formula; space group; case; theory; remark; highest stable charge state [e]; lowest charge state that is stable [e]
dysprosia; No. 206; titanium interstitial (Ti(i)); r2SCAN with HSE06 band edges; a lower state may be missing; 4; 0.00